Computed values

## Ca3Cu7ZnAg in R-3m
PET-OMAD-S (machine-learned potential) results
elastic stiffness constant C44: 28.60 GPa
highest Γ-point phonon frequency of the simulation cell: 236.5 1/cm
Poisson's ratio νH in the Hill approximation: 0.327
polycrystalline longitudinal sound velocity: 4.343 km s⁻¹
polycrystalline transverse sound velocity: 2.201 km s⁻¹
Debye temperature derived from elastic moduli: 290.1 K